Simulation summary

Within r2SCAN+rVV10, K₂CaZrSe₄ (P2/m) is found to have an average Bader charge of K of 0.79 e, an average Bader charge of Ca of 1.48 e, an average Bader charge of Zr of 2.10 e and an average Bader charge of Se of -1.29 e.

CaMg14Sb (Amm2) was studied in r2SCAN, where its average Bader charge of Ca equals 1.18 e, its average Bader charge of Mg equals 0.15 e and its average Bader charge of Sb equals -2.46 e.

Ni₂HfGeO₆ (R3) was studied in r2SCAN+U, where its average Bader charge of Ni equals 1.31 e, its average Bader charge of Hf equals 2.71 e, its average Bader charge of Ge equals 2.54 e and its average Bader charge of O equals -1.31 e.

Sc₄GaGeN₂ (P6̄m2) was studied in r2SCAN, where its average Bader charge of Sc equals 1.63 e, its average Bader charge of Ga equals -1.27 e, its average Bader charge of Ge equals -1.26 e and its average Bader charge of N equals -1.99 e.

Within r2SCAN+rVV10, Rb₂MnSe₂S (P1̄) is found to have an average Bader charge of Rb of 0.81 e, an average Bader charge of Mn of 1.09 e, an average Bader charge of Se of -0.90 e and an average Bader charge of S of -0.92 e.

Within r2SCAN, LaEu2PdPt2Pb3 (Amm2) is found to have an average Bader charge of La of 1.53 e, an average Bader charge of Eu of 1.34 e, an average Bader charge of Pd of -0.76 e, an average Bader charge of Pt of -1.43 e and an average Bader charge of Pb of -0.20 e.

Within r2SCAN+rVV10, Cs₂CuAs (Cmcm) is found to have an average Bader charge of Cs of 0.68 e, an average Bader charge of Cu of -0.13 e and an average Bader charge of As of -1.23 e.

Within r2SCAN+rVV10, Ba₄SiAs₄ (P4₂/nmc) is found to have an average Bader charge of Ba of 1.32 e, an average Bader charge of Si of 0.77 e and an average Bader charge of As of -1.52 e.

Within r2SCAN+rVV10, Pb₄Po₃I₂ (C2/m) is found to have an average Bader charge of Pb of 0.71 e, an average Bader charge of Po of -0.60 e and an average Bader charge of I of -0.54 e.

Cr₂Rh₈Zn (C2/m) was studied in r2SCAN, where its average Bader charge of Cr equals 0.93 e, its average Bader charge of Rh equals -0.29 e and its average Bader charge of Zn equals 0.48 e.

Within r2SCAN, La₂Rh₄Bi₃ (Cmce) is found to have an average Bader charge of La of 1.46 e, an average Bader charge of Rh of -0.74 e and an average Bader charge of Bi of 0.01 e.

Within r2SCAN, Ca₂Ir₄ZnGa₃ (P4̄m2) is found to have an average Bader charge of Ca of 1.46 e, an average Bader charge of Ir of -1.18 e, an average Bader charge of Zn of 0.35 e and an average Bader charge of Ga of 0.48 e.